formula, system, theory, remark, result
SiClF3 adsorbed on Si-terminated Mo5Si3(110), -, rev-vdW-DF2, this method missed its lab check, "adsorption energy E_ads (negative = bound) -0.27 eV; formation energy with HF(g), SiH4(g), HCl(g) and H2(g) as reference species -4.91 eV"
SiO2/Si(110), "Si dangling bond (backed by three Si, a centre of the Pb family) near the interface, 0.9 Å into the Si from interface 1, total charge 0, reaction: Si• + H2O → Si-OH + H", r2SCAN, "one path at one site in one model; the bonds that change differ from those named; the released atom ends up bonded, not free; not checked against measurements", "activation energy for the reverse reaction, Ea,r 0.97 eV"
"adsorbed N atom on NH-precovered Ir(111), NH precoverage 7.8 × 10¹⁴ cm⁻²", 1.03 nm² cell, rev-vdW-DF2, -, closest N(ads)–Ir(surf) contact 1.99 angstrom
"nitrogen incorporated in place of oxygen in an amorphous oxide of In, Ga and Zn in the atomic ratio 3:2:1", "at an O site originally bonded to Zn at 2.01 Å, In at 2.04 Å, In at 2.10 Å", DD-PBE0, "a learned potential made the glass; not checked against measurements, and a related check on crystals missed; a single hole may be bound too weakly; one site in one model", (+1/0) CTL below the CBM 0.96 eV; (0/-1) CTL below the CBM 1.32 eV; (+1/0) CTL above the VBM 2.08 eV; (0/-1) CTL above the VBM 1.73 eV
gas-phase reaction BiH2(nPr) → BiH + C3H8, -, transition-state theory on ωB97M(2)//PBE0-D3(BJ), not checked against measurements; the products need a change of spin, log10 of the HPL rate constant k∞ in s⁻¹ at 200 °C -3.1; log10 of the HPL rate constant k∞ in s⁻¹ at 300 °C -0.2; log10 of the HPL rate constant k∞ in s⁻¹ at 400 °C 1.8
"monoclinic (P21/c) HfO2 with Al on 6.25% of the cation sites and compensating vacancies on 1.56% of the O sites, with the dopants filling adjacent cation planes in turn, normal to the polar phase's c axis", "stress-free, Hf30Al2O63 cell", LDA, -, "orientationally averaged static dielectric constant, clamped cell 18.2; lowest principal static κ at fixed strain 15.1; middle principal static relative permittivity at fixed strain 19.2; largest principal static εr at constant strain 20.5"
w-AlN:Gd with Gd at 16.7% of cation sites, "(0001) film at +3% biaxial strain, one quasi-random Al40Gd8N48 cell, single domain", PBEsol, the same calculation in r2SCAN+rVV10 missed its lab check, "effective d33 of a film clamped by its substrate, along the film normal 10.42 pm/V"
hydroxylated m-ZrO2(-111) with 4.5 bridging OH/nm², "reaction O-H* + Hf(NMe2)4 → O-Hf(NMe2)3* + HNMe2 (Hf(NMe2)4 = tetrakis(dimethylamido)hafnium) at a full inhibitor layer of acetylacetone (enol) (bound by Hacac + OH* → C5H7O2* + H2O; 3.0 per nm²), 1.33 nm² cell", optB88-vdW//r2SCAN+rVV10, not checked against measurements; a higher saddle may lie on the way; an unconfirmed saddle, "transition-state energy referenced to the reactants at infinite separation 1.86 eV; reaction barrier from the adsorbed state 2.65 eV; change in transition-state energy on inhibition, inhibited minus uninhibited, most favourable site on each surface 4.08 eV"
"hydrogenated silicon-rich silicon nitride (SRN, a-SiN:H, H atomic fraction 13%) represented by Si52N56H16", "reaction Si-Si + H2O → Si-OH + H-Si of one molecule with one Si-Si bond, at one 2.37 Å bond picked for a low product, with the attacked Si bonded to 3 N and 1 Si, and the leaving Si to 3 N and 1 Si at angles of 98°, 98° and 117° to the bond", PBE0-D3(BJ) on r2SCAN+rVV10 geometries, not checked against measurements; the glass is a bond-switching model, E(pre-reaction complex) − E(empty glass) − E(free molecule) 0.41 eV
gaseous LaCl3(NCMe)⁻, "doublet, anion of: (acetonitrile)trichlorolanthanum", ωB97X-D3(BJ), -, La–Cl distance (center to ligand) 2.677 angstrom; La–N separation 2.371 angstrom; smallest Cl–La–Cl bond angle 109 degrees; largest angle subtended at La by two Cl atoms 111 degrees; smallest ∠(Cl–La–N) 108 degrees; largest Cl–La–N bond angle 109 degrees
"a-SiOₓ (x = 1.5, Si44O66 model)", "reaction Si-O + H2O → Si-OH + H-O of one molecule with one Si-O bond, at one 1.63 Å bond picked for a low product, with the attacked Si bonded to 4 O, and the leaving O to 2 Si at an angle of 153° to the bond, at the transition state", r2SCAN+rVV10, the glass is a bond-switching model, q_Bader(attacked Si) 3.27 e; Bader charge on the leaving O atom -1.54 e; Bader effective charge of the O atom originating from the molecule -1.39 e; QTAIM charge of the transferred H atom 0.65 e
"surface reaction COH_ads → CO_ads + H_ads on CoAl(110), Al/Co termination", -, rev-vdW-DF2, -, "O–H distance in the transition state, breaking bond 1.29 angstrom; TS imaginary mode frequency with a frozen slab (absolute value) 1579 cm⁻¹; q_ads(TS), net Bader charge -0.69 e; ZPE correction to Ea,fwd -0.20 eV"